{"formula": "Hf at the Σ7 (21-30)[0001] symmetric tilt grain boundary in hcp Ru", "case": "one solute atom per 0.61 nm²", "xc": "RPBE", "remark": "the same calculation in r2SCAN missed its lab check", "segregation energy at the preferred site with respect to the substitutional position in bulk Ru (negative = exothermic) [eV]": -1.86}
{"formula": "interstitial H in the HfO₂/Ge(001) interface region", "case": "1.4 Å into the amorphous HfO2 from interface 2, the lower (001) face of Ge against HfO2, bonded to 1 O at charge +1, bonded to 2 Hf at charge -1, Fermi level at the VBM of Ge, against H2 molecules", "xc": "HISS", "remark": "one site in one model; not checked against measurements", "formation energy (q = +1) [eV]": -1.80}
{"formula": "wet-etch step in which aqueous OH⁻ with N(CH₃)₄⁺ cleaves the Ge-Ge bond of Ge(GeH₃)₃-GeH₃ (cluster model of Ge)", "case": "3 further explicit waters, etchant at 1 mol/L, its parts already together, direct path with no adduct", "xc": "ωB97M-V/C-PCM//B3LYP-D4", "remark": "this method missed its lab check; no saddle was found, so a constrained structure stands in for it", "G_rel of the first TS (Ge-O forming, Ge-Ge breaking) at 25 °C, referenced to the free reactants [kJ/mol]": 90.3}
{"formula": "monoclinic zirconia", "sg": "No. 14", "case": "platinum on the zirconium site (Pt_Zr), net spin 1 μB at charge -3 and 0 μB at charge -4, in a metastable form at charge -3", "xc": "HISS + one-dimensional multiphonon theory with HSE06 coupling", "remark": "it has rearranged away from the named sites; one charge is never the lowest (negative U); the repulsion is overstated; such values missed their lab check badly, and real capture can be far faster", "direct multiphonon electron capture cross-section at 300 K, charge state -3 [cm²]": 1.5e-20}
{"formula": "CH₃O(ads) on Ir(100)", "case": "1.19 nm² cell", "xc": "RPBE//rev-vdW-DF2", "remark": "a forced packing, past saturation", "mean energy of formation per adspecies at a surface density of 10.9 nm⁻², relative to CH₄(g), H₂O(g) and H₂(g) [eV]": 2.49}
{"formula": "aluminum (Al)", "sg": "No. 225", "case": "He interstitial at the (111) coherent twin boundary", "xc": "r2SCAN (VASP)", "remark": "not checked against measurements", "ΔE_seg, most favourable site in the fault, negative values favouring segregation [eV]": -0.240}
{"formula": "Si₂H₆* → SiH₃SiH₂* + H* on Si-terminated tetragonal WSi₂(112) with 9.6 preadsorbed Si atoms/nm²", "case": "1.24 nm² cell", "xc": "RPBE//rev-vdW-DF2", "remark": "the surface itself rearranges", "reverse activation energy relative to the separately adsorbed products [eV]": 1.12, "transition-state energy relative to the gas-phase reactant [eV]": 0.53, "transition-state energy relative to that on the clean surface, both referenced to the gas phase [eV]": -0.08}
{"formula": "reaction Mo(CH2CHCH2)Cp(CO)2* + H* → MoCp(CO)2* + CH3CHCH2* on Mo(110) precovered with 4.6 H per nm²", "case": "1.75 nm² cell", "xc": "rev-vdW-DF2", "remark": "a lower path, on which other bonds change too, may exist; the barrier may be too low, as DFT didn't follow the whole path; DFT didn't follow the whole path", "Mo-C bond length in the transition state (breaking bond) [Å]": 2.58, "transition-state C–H distance for the bond being formed [Å]": 1.57, "abs(ν_imag) at the TS, rigid slab [cm⁻¹]": 1111, "transition-state net Bader charge of the adsorbate [e]": -2.81, "ZPE(TS) − ZPE(reactant state) [eV]": -0.01}